Calculated properties

According to DFT (r2SCAN), 1T-hafnium(IV) selenide (space group P-3m1, no. 164) has a one-dimensional root-mean-square displacement of selenium at 0 K of 4.1 pm, a one-dimensional root-mean-square displacement of selenium at 300 K of 9.4 pm, a one-dimensional root-mean-square displacement of hafnium at 0 K of 3.5 pm and a one-dimensional root-mean-square displacement of hafnium at 300 K of 10.0 pm.
According to DFT (r2SCAN), dimagnesium iron hexahydride (Mg2FeH6) (space group Fm-3m, no. 225) has a one-dimensional root-mean-square displacement of hydrogen at 0 K of 14.3 pm, a one-dimensional root-mean-square displacement of hydrogen at 300 K of 16.2 pm, a one-dimensional root-mean-square displacement of magnesium at 0 K of 5.8 pm, a one-dimensional root-mean-square displacement of magnesium at 300 K of 9.1 pm, a one-dimensional root-mean-square displacement of iron at 0 K of 3.8 pm and a one-dimensional root-mean-square displacement of iron at 300 K of 6.3 pm.
At the DFT (r2SCAN) level, wurtzite-derived Mg2PN3 shows a one-dimensional root-mean-square displacement of nitrogen at 0 K of 5.1 pm, a one-dimensional root-mean-square displacement of nitrogen at 300 K of 6.8 pm, a one-dimensional root-mean-square displacement of magnesium at 0 K of 5.0 pm, a one-dimensional root-mean-square displacement of magnesium at 300 K of 7.3 pm, a one-dimensional root-mean-square displacement of phosphorus at 0 K of 3.7 pm and a one-dimensional root-mean-square displacement of phosphorus at 300 K of 5.2 pm.
At the DFT (r2SCAN) level, Ga2TeS2 (space group I41md) shows a one-dimensional root-mean-square displacement of sulfur at 0 K of 5.2 pm, a one-dimensional root-mean-square displacement of sulfur at 300 K of 11.1 pm, a one-dimensional root-mean-square displacement of gallium at 0 K of 4.6 pm, a one-dimensional root-mean-square displacement of gallium at 300 K of 11.5 pm, a one-dimensional root-mean-square displacement of tellurium at 0 K of 4.6 pm and a one-dimensional root-mean-square displacement of tellurium at 300 K of 13.7 pm.
According to DFT (r2SCAN), Mg6GeO8 (space group Fm-3m, no. 225) has a one-dimensional root-mean-square displacement of oxygen at 0 K of 5.0 pm, a one-dimensional root-mean-square displacement of oxygen at 300 K of 6.3 pm, a one-dimensional root-mean-square displacement of magnesium at 0 K of 4.8 pm, a one-dimensional root-mean-square displacement of magnesium at 300 K of 6.6 pm, a one-dimensional root-mean-square displacement of germanium at 0 K of 3.2 pm and a one-dimensional root-mean-square displacement of germanium at 300 K of 5.0 pm.
According to DFT (r2SCAN), Ag2ZnSiSe4 (space group I-4, no. 82) has a one-dimensional root-mean-square displacement of silver at 0 K of 5.6 pm and a one-dimensional root-mean-square displacement of silver at 300 K of 18.7 pm.
According to DFT (r2SCAN), Ho(OH)2Cl (space group P21/m, no. 11) has a one-dimensional root-mean-square displacement of holmium at 0 K of 3.2 pm and a one-dimensional root-mean-square displacement of holmium at 300 K of 7.9 pm.